DFT results

## Aurivillius-phase Bi2W2O9 (Pbcn, #60)
r²SCAN results
hole effective mass along the a axis: 2.0 m_0
c-axis hole mass mh,c: 4.2 m_0
hole effective mass along the b axis: 4.3 m_0

## Ba8Y4CuW3O24 (I4/mmm)
r²SCAN results
mh* (ab plane): 23 m_0
c-axis hole mass mh,c: 6.1 m_0

## Li5H4F (R-3m, #166)
r²SCAN results
mh* (ab plane): 1.1 m_0
c-axis hole mass mh,c: 1.3 m_0

## barium tin telluride (Ba5Sn2Te2) (Cmce, #64)
r2SCAN+rVV10 results
c-axis hole mass mh,c: 0.35 m_0
hole effective mass along the b axis: 0.36 m_0

## C12H24MnN6O8 (P-1, #2)
r2SCAN+rVV10 results
hole effective mass along the a axis: 1.5 m_0

## Ag5ScF8 (C2)
r²SCAN results
effective mass of holes at 10° to the c-axis: 14 m_0
hole effective mass along the b axis: 16 m_0

## potassium sodium aluminum antimonide (K6Na3AlSb4) (P63/mmc, #194)
r2SCAN+rVV10 results
mh* (ab plane): 12 m_0
c-axis hole mass mh,c: 0.35 m_0

## copper magnesium aluminum oxide (CuMg14AlO16) (P4/mmm, #123)
r²SCAN results
c-axis hole mass mh,c: 1.3 m_0

## cesium sodium gallium phosphide (Cs2NaGaP2) (Ibam, #72)
r2SCAN+rVV10 results
hole effective mass along the a axis: 0.85 m_0
c-axis hole mass mh,c: 1.7 m_0
hole effective mass along the b axis: 5.0 m_0

## PbHBrF2 (P21/m, #11)
r²SCAN results
hole effective mass along the a axis: 0.34 m_0
hole effective mass along the b axis: 2.0 m_0
effective mass of holes along c*: 30 m_0

## NpHI6 (C2/m, #12)
r2SCAN+rVV10 results
effective hole mass 7° away from the [101] direction: 0.66 m_0
hole effective mass along the b axis: 0.82 m_0
effective hole mass 7° away from the [10−1] direction: 9.4 m_0

## cesium actinium uranium sulfide (Cs2Ac2US6) (C2/m, #12)
r2SCAN+rVV10 results
hole effective mass along the b axis: 5.0 m_0
hole effective mass along the a axis: 6.4 m_0